DFT results

compound; space group; case; functional; work function [eV]
MgSc6Cu5; Cmmm; (010) facet, 20.8 Å thick; BEEF-vdW; 3.6